{"formula": "Co2Ag3Cu11", "sg": "P3m1", "case": "-2.4% uniaxial strain along [0001]", "xc": "EAM (force field)", "energy relative to the unstrained cell [meV/atom]": 3.960, "uniaxial stress, positive in tension [GPa]": -4.032}
{"formula": "PtSTe", "sg": "P3m1", "case": "at 1 GPa", "xc": "DFT (LDA)", "density of states within about 0.2 eV of the Fermi level [states/eV per atom]": 0.275, "mean Fermi velocity [10⁵ m/s]": 4.720}
{"formula": "Li4NiHg2Sn", "sg": "R3m", "case": "+1.6% uniaxial strain along [0001]", "xc": "PET-OMat-S (machine-learned potential)", "volume [Å³/atom]": 17.0}
{"formula": "manganese(II) selenide", "sg": "R-3m", "case": "-1% equibiaxial strain in (11-20)", "xc": "DFT-PBEsol", "lattice constant c [Å]": 9.049, "density [g/cm³]": 6.064, "mean distance to the nearest neighbour [Å]": 2.621, "shortest distance from Mn to its first shell of neighbours [Å]": 2.621, "longest distance from Mn to its first shell of neighbours [Å]": 2.645, "strain normal to the (11-20) plane [%]": 0.799, "expt.": "unstrained MnSe (α, NaCl type, Fm-3m): density 5.456 g/cm³ (X-ray lattice constant)"}